Computed values

| Crystal | Case | Functional | Result |
|---|---|---|---|
| the transition state of the gas-phase ligand exchange Ir(Me-amd)(CO)2 + SiH3N(CH3)2 → Ir(N(CH3)2)(CO)2 + SiH3N(C(CH3)(NCH3))(CH3) | singlet path, step 2 of 2; Me-amd: N,N'-dimethylacetamidinate | ωB97X-D3(BJ) | Ir–N distance (bond broken in the reaction) 2.23 Å; Mayer bond order of the Ir–N bond broken in the reaction 0.28; Si–N distance (bond broken in the reaction) 2.99 Å; Mayer bond order of the Si–N bond broken in the reaction 0.04; r(Ir–N) for the bond made in the reaction 2.04 Å; Ir-N MBO (bond formed on reaction) 0.57 |
| the gas-phase protolysis IrCl3 + (CH3)2NNH2 → Ir(CH3N(CH3)NH)Cl2 + HCl | - | ωB97X-D3(BJ) | new Ir–N bond length in the first product 1.92 Å; Ir-N Mayer BO (bond formed, product 1) 1.55; charge on Ir in the first product from Hirshfeld population analysis 0.18 e; H-Cl distance (new bond, second product) 1.28 Å; Mayer bond order of the new H-Cl bond in the second product 0.99 |